Relaxed structures from a DFT study of a 5-layer stack of InSe in AbbA BccB CaaC BccB CaaC stacking; sites lettered from the bottom, anions in capitals

They can include metastable forms, forms that only their symmetry keeps from distorting, and reference structures, such as a clean host or a free molecule. Many lattices were held, and may come from another functional.

A free-standing sheet (10 In and 10 Se atoms), relaxed in r2SCAN+rVV10:
20
Lattice="3.4685 -2.0026 0 3.4685 2.0026 0 0 0 54" pbc="T T F"
Se 0 0 7.395
In 2.312 0 8.675
In 2.312 0 11.463
Se 0 0 12.743
Se 2.312 0 15.865
In 4.625 0 17.144
In 4.625 0 19.932
Se 2.312 0 21.211
Se 4.625 0 24.328
In 0 0 25.606
In 0 0 28.394
Se 4.625 0 29.673
Se 2.312 0 32.789
In 4.625 0 34.068
In 4.625 0 36.856
Se 2.312 0 38.135
Se 4.625 0 41.257
In 0 0 42.536
In 0 0 45.324
Se 4.625 0 46.604

A free-standing sheet (10 In and 10 Se atoms), relaxed in rev-vdW-DF2:
20
Lattice="3.4942 -2.0174 0 3.4942 2.0174 0 0 0 54" pbc="T T F"
Se 0 0 7.473
In 2.329 0 8.772
In 2.329 0 11.576
Se 0 0 12.878
Se 2.329 0 15.888
In 4.659 0 17.187
In 4.659 0 19.992
Se 2.329 0 21.294
Se 4.659 0 24.298
In 0 0 25.597
In 0 0 28.402
Se 4.659 0 29.702
Se 2.329 0 32.706
In 4.659 0 34.008
In 4.659 0 36.812
Se 2.329 0 38.114
Se 4.659 0 41.123
In 0 0 42.424
In 0 0 45.228
Se 4.659 0 46.526

A free-standing sheet (10 In and 10 Se atoms), relaxed in optB86b-vdW:
20
Lattice="3.4831 -2.011 0 3.4831 2.011 0 0 0 54" pbc="T T F"
Se 0 0 7.457
In 2.322 0 8.762
In 2.322 0 11.559
Se 0 0 12.866
Se 2.322 0 15.877
In 4.644 0 17.182
In 4.644 0 19.981
Se 2.322 0 21.287
Se 4.644 0 24.296
In 0 0 25.6
In 0 0 28.399
Se 4.644 0 29.704
Se 2.322 0 32.713
In 4.644 0 34.019
In 4.644 0 36.818
Se 2.322 0 38.124
Se 4.644 0 41.135
In 0 0 42.44
In 0 0 45.238
Se 4.644 0 46.542

A free-standing sheet (10 In and 10 Se atoms), relaxed in LDA:
20
Lattice="3.422 -1.9757 0 3.422 1.9757 0 0 0 54" pbc="T T F"
Se 0 0 7.976
In 2.281 0 9.257
In 2.281 0 12
Se 0 0 13.287
Se 2.281 0 16.155
In 4.563 0 17.44
In 4.563 0 20.184
Se 2.281 0 21.471
Se 4.563 0 24.341
In 0 0 25.627
In 0 0 28.371
Se 4.563 0 29.656
Se 2.281 0 32.528
In 4.563 0 33.815
In 4.563 0 36.559
Se 2.281 0 37.845
Se 4.563 0 40.716
In 0 0 42.002
In 0 0 44.744
Se 4.563 0 46.026
